First-principles data

When HfSSe (P3m1) is calculated with PET-OMat-S+D3(BJ) (machine-learned potential), the volume is 23 Å³ per atom.

We ran GFN1-xTB (tight binding) on HfSi4C5 (I-4) and found that its volume is 12 Å³ per atom.